MoO(OH)Cl<sub>2</sub>* decomposition to Mo(OH)Cl<sub>2</sub>* + O* over Mo/N-terminated β-Mo<sub>2</sub>N(001) by optB88-vdW//rev-vdW-DF2 (remark: the same calculation in rev-vdW-DF2 missed its lab check; the program warned about an electronic state) → intrinsic activation energy of the surface step, from the adsorbed reactant 1.60 eV
reaction Co(iPr-amd)* → Co(CH3CH(CH3)NC(CH3)NC(CH3)CH3)* + H* on Co/Si-terminated CoSi(100), iPr-amd: N,N'-diisopropylacetamidinate by r²SCAN+rVV10//rev-vdW-DF2 (remark: the same calculation in rev-vdW-DF2 missed its lab check; the energy of spin polarization is rev-vdW-DF2's; the barrier may be too low, as DFT didn't follow the whole path; the slab's lower magnetic state isn't used) → intrinsic activation energy of the surface step, from the adsorbed reactant 1.28 eV
SiCl<sub>2</sub>CH<sub>3</sub>* fragmentation step giving CH<sub>3</sub>* + SiCl<sub>2</sub>* on an Ni(111) slab by optB88-vdW//rev-vdW-DF2 (remark: the same calculation in rev-vdW-DF2 missed its lab check) → intrinsic activation energy of the surface step, from the adsorbed reactant 0.80 eV
CCN* → C2* + N* on the Si-terminated tetragonal WSi<sub>2</sub>(112) surface by rev-vdW-DF2 (remark: this method missed its lab check; a much lower path may exist) → intrinsic activation energy of the surface step, from the adsorbed reactant 1.67 eV
the reaction Ni(CH3N(CH3)CH2CHN(CH3)CH3)* → Ni* + CH3N(CH3)CH2CHN(CH3)CH3* on Ni-terminated δ-Ni2Si(100) (axes b < a < c) by optB88-vdW//rev-vdW-DF2 (remark: the same calculation in rev-vdW-DF2 missed its lab check) → intrinsic activation energy of the surface step, from the adsorbed reactant 0.70 eV
the reaction SiN(CH3)2* → N(CH3)2* + Si* on Si-terminated C49-TiSi2(021) (axes a < c < b) by rev-vdW-DF2 (remark: this method missed its lab check) → intrinsic activation energy of the surface step, from the adsorbed reactant 0.66 eV
the reaction NH2N* → NH2* + N* on Ru(0001) by RPBE//rev-vdW-DF2 → intrinsic activation energy of the surface step, from the adsorbed reactant 0.48 eV
SiI<sub>2</sub>OH* → SiI<sub>2</sub>* + OH* on Si-terminated tetragonal MoSi<sub>2</sub>(112) by r²SCAN+rVV10//rev-vdW-DF2 (remark: the same calculation in rev-vdW-DF2 missed its lab check; the saddle is mainly another motion than the bond's breaking) → intrinsic activation energy of the surface step, from the adsorbed reactant 0.18 eV
reaction Ti(N(CH3)2)2(HCl)(NH2)* → Ti(N(CH3)2)2(NH2)* + HCl* on N/Ti-terminated TiN(100) by rev-vdW-DF2 (remark: this method missed its lab check; only an estimate, as no saddle converged; a reactant or product has no intact minimum; further bonds break past the saddle) → intrinsic activation energy of the surface step, from the adsorbed reactant 0.21 eV
reaction SiH2N(C(CH3)(NCH3))(CH3)* → Me-amd* + SiH2* on Sc/Si-terminated ScSi(010) (axes c < a < b), Me-amd: N,N'-dimethylacetamidinate by r²SCAN+rVV10//rev-vdW-DF2 (remark: the same calculation in rev-vdW-DF2 missed its lab check; the program warned about an electronic state) → intrinsic activation energy of the surface step, from the adsorbed reactant 0.05 eV
the reaction CHCHO* → C2H2* + O* on Cu(111) by optB88-vdW//rev-vdW-DF2 (remark: the same calculation in rev-vdW-DF2 missed its lab check) → intrinsic activation energy of the surface step, from the adsorbed reactant 1.66 eV
reaction Rh(cod)* → Rh(cyclo[CH2CH2CHCHCH2CHCHCH])* + H* on Rh(111), cod: 1,5-cyclooctadiene by RPBE//rev-vdW-DF2 → intrinsic activation energy of the surface step, from the adsorbed reactant 1.36 eV
reaction H2* → 2 H* on Si-terminated MnP-type RhSi(011) (axes b < a < c) by r²SCAN+rVV10//rev-vdW-DF2 (remark: the same calculation in rev-vdW-DF2 missed its lab check; DFT didn't follow the whole path) → intrinsic activation energy of the surface step, from the adsorbed reactant 0.15 eV, transition-state energy referenced to the vapour-phase reactant 0.09 eV
HBr* → Br* + H* on Al-terminated Al<sub>3</sub>Ti(110) by r²SCAN+rVV10//rev-vdW-DF2 (remark: the same calculation in rev-vdW-DF2 missed its lab check) → intrinsic activation energy of the surface step, from the adsorbed reactant 0.08 eV, transition-state energy referenced to the vapour-phase reactant -0.19 eV
splitting of surface-bound Ta(CH<sub>3</sub>O)<sub>3</sub>(NH<sub>3</sub>) into surface-bound Ta(CH<sub>3</sub>O)<sub>3</sub> and NH<sub>3</sub> on the nitrogen-terminated (10-11) face of the epsilon phase of TaN by rev-vdW-DF2 (remark: this method missed its lab check) → intrinsic activation energy of the surface step, from the adsorbed reactant 0.94 eV
breakup of surface-bound CHCC into adsorbed CHC and a C adatom on the Si-terminated (011) face of PtSi (unit cell edges b < a < c) by rev-vdW-DF2 (remark: this method missed its lab check; the surface itself rearranges) → intrinsic activation energy of the surface step, from the adsorbed reactant 2.47 eV
reaction SiH2N(CH3)2* → SiHN(CH3)2* + H* on Si-terminated ZrSi2(021) (axes c < a < b) by optB88-vdW//rev-vdW-DF2 (remark: the same calculation in rev-vdW-DF2 missed its lab check) → intrinsic activation energy of the surface step, from the adsorbed reactant 0.57 eV
the reaction cod* → cyclo[CCH2CH2CHCHCH2CH2CH]* + H* on Ir(211), cod: 1,5-cyclooctadiene by RPBE//rev-vdW-DF2 → intrinsic activation energy of the surface step, from the adsorbed reactant 0.65 eV, transition-state energy referenced to the vapour-phase reactant -0.85 eV
reaction AlCpI* → AlI* + (Cp)* on Al/Ni-terminated NiAl(110) by RPBE//rev-vdW-DF2 (remark: the saddle has no imaginary mode on a rigid slab) → intrinsic activation energy of the surface step, from the adsorbed reactant 0.97 eV
the reaction SiFI3* → SiI3* + F* on Ru/Si-terminated CsCl-type RuSi(110) by r²SCAN+rVV10//rev-vdW-DF2 (remark: the same calculation in rev-vdW-DF2 missed its lab check; only an estimate, as no saddle converged; further bonds break past the saddle) → intrinsic activation energy of the surface step, from the adsorbed reactant 0.60 eV, transition-state energy referenced to the vapour-phase reactant -0.60 eV
BO_ads → B_ads + O_ads on the (110) surface of tungsten by rev-vdW-DF2 (remark: this method missed its lab check) → intrinsic activation energy of the surface step, from the adsorbed reactant 1.03 eV
reaction Ni(CH2CHCH2)(Cp)* → Ni(Cp)* + CH2CHCH2* on Ni/Si-terminated NiSi(111) precovered with 2.6 Si per nm², periodic surface cell of 1.16 square nanometres by RPBE//rev-vdW-DF2 → intrinsic activation energy of the surface step, from the adsorbed reactant 0.39 eV, transition-state energy referenced to the vapour-phase reactant -0.05 eV
copper–ligand bond scission Cu(CH<sub>3</sub>C(O)CHC(CH<sub>2</sub>)O)* → Cu* + CH<sub>3</sub>C(O)CHC(CH<sub>2</sub>)O* on Al-terminated θ-CuAl<sub>2</sub>(001) by r²SCAN+rVV10//rev-vdW-DF2 (remark: the same calculation in rev-vdW-DF2 missed its lab check) → intrinsic activation energy of the surface step, from the adsorbed reactant 0.28 eV
Me-amd* + SiI<sub>3</sub>* formation from SiI<sub>3</sub>N(C(CH<sub>3</sub>)(NCH<sub>3</sub>))(CH<sub>3</sub>)* on (111)-oriented, Si-terminated NiSi<sub>2</sub>, Me-amd: N,N'-dimethylacetamidinate by rev-vdW-DF2 (remark: this method missed its lab check; a lower, chelated state may have been missed; only an estimate, as no saddle converged) → intrinsic activation energy of the surface step, from the adsorbed reactant 0.01 eV